DFT results

According to GGA-PBE, MgHfAs2 (space group I-42d, No. 122) has a wavenumber of the lowest-lying optical phonon at the Brillouin zone centre (negative if imaginary) of 59.40 1/cm.